{"compound": "the aqueous reaction CH3C(O)OOH + Si(GeH3)2(OSiH3)2 → CH3COOH + Si(GeH3)(OGeH3)(OSiH3)2", "system": "undissociated molecules at 1 mol/L in pure water, no explicit solvent", "method": "LC-ωPBE-D3(BJ)/SMD//B3LYP-D4", "remark": "checked against only a few measurements", "ΔG_rxn at 25 °C [kJ/mol]": -471.2}
{"compound": "reaction of SiF3(OGe(OH)3) with H2O in water to yield SiF3(OH) and Ge(OH)4", "system": "undissociated molecules at 1 mol/L in pure water, no explicit solvent", "method": "LC-ωPBE-D3(BJ)/SMD//B3LYP-D4", "remark": "checked against only a few measurements", "ΔG_rxn at 25 °C [kJ/mol]": -2.1}
{"compound": "aqueous reaction H2O + H10OSi5 (SMILES O[SiH]1[SiH2][SiH2][SiH2][SiH2]1) → SiH(OH)2(SiH2SiH2SiH2SiH3)", "system": "undissociated molecules at 1 mol/L in pure water, no explicit solvent", "method": "ωB97M-V/C-PCM//B3LYP-D4", "remark": "checked against only a few measurements", "ΔG_rxn at 25 °C [kJ/mol]": -92.0}
{"compound": "reaction of Zr(OH)3(OZr(OH)3) with HBr in water to yield ZrBr(OH)3 and Zr(OH)4", "system": "undissociated molecules at 1 mol/L in pure water, no explicit solvent", "method": "DLPNO-CCSD(T)/CBS//B3LYP-D4 plus ωB97M-V/SMD solvation", "remark": "checked against only a few measurements", "ΔG_rxn at 25 °C [kJ/mol]": -33.4}
{"compound": "reaction of Hf(OH)3(OAl(OH)2(H2O)) with HF in water to yield Al(OH)3(H2O) and HfF(OH)3", "system": "undissociated molecules at 1 mol/L in pure water, no explicit solvent", "method": "ωB97M-V/C-PCM//B3LYP-D4", "remark": "checked against only a few measurements", "ΔG_rxn at 25 °C [kJ/mol]": -32.0}
{"compound": "reaction H2O2 + GeHF(GeH3)2 → H2O + GeHF(GeH3)(OGeH3) in aqueous solution", "system": "undissociated molecules at 1 mol/L in pure water, no explicit solvent", "method": "ωB97M-V/C-PCM//B3LYP-D4", "remark": "checked against only a few measurements", "ΔG_rxn at 25 °C [kJ/mol]": -362.2}
{"compound": "reaction Si(OH)3(OCH2CH3) + H2O → CH3CH2OH + Si(OH)4 in aqueous solution", "system": "undissociated molecules at 1 mol/L in pure water, no explicit solvent", "method": "ωB97M-V/C-PCM//B3LYP-D4", "remark": "checked against only a few measurements", "ΔG_rxn at 25 °C [kJ/mol]": -9.5}
{"compound": "aqueous [Si(OH)(BH3)(SiH3)2]⁻ → [Si(OH)(BH3)(SiH3)(OSiH3)]⁻ conversion by H2O2 with release of H2O", "system": "undissociated molecules at 1 mol/L in pure water, no explicit solvent", "method": "ωB97M-V/C-PCM//B3LYP-D4", "remark": "checked against only a few measurements", "ΔG_rxn at 25 °C [kJ/mol]": -523.8}
{"compound": "the aqueous reaction H3PO4 + In(OH)2(OGa(OH)2(H2O))(H2O) → P(O)(OH)2(OIn(OH)2(H2O)) + Ga(OH)3(H2O)", "system": "undissociated molecules at 1 mol/L in pure water, no explicit solvent", "method": "LC-ωPBE-D3(BJ)/SMD//B3LYP-D4", "remark": "checked against only a few measurements", "ΔG_rxn at 25 °C [kJ/mol]": -11.0}
{"compound": "the aqueous reaction HF + GeF3(SiH3) → GeF4 + SiH4", "system": "undissociated molecules at 1 mol/L in pure water, no explicit solvent", "method": "ωB97M-V/C-PCM//B3LYP-D4", "remark": "checked against only a few measurements", "ΔG_rxn at 25 °C [kJ/mol]": 12.2}
{"compound": "aqueous reaction HOOCCOOH + Sn(OH)3(OGa(OH)2(H2O)) → Ga(OH)2(OC(O)(C(O)(OH)))(H2O) + Sn(OH)4", "system": "undissociated molecules at 1 mol/L in pure water, no explicit solvent", "method": "ωB97M-V/C-PCM//B3LYP-D4", "remark": "checked against only a few measurements", "ΔG_rxn at 25 °C [kJ/mol]": -22.7}
{"compound": "reaction H2O + In(OH)2(PH2)(H2O) → PH3 + In(OH)3(H2O) in aqueous solution", "system": "undissociated molecules at 1 mol/L in pure water, no explicit solvent", "method": "LC-ωPBE-D3(BJ)/SMD//B3LYP-D4", "remark": "checked against only a few measurements", "ΔG_rxn at 25 °C [kJ/mol]": 20.2}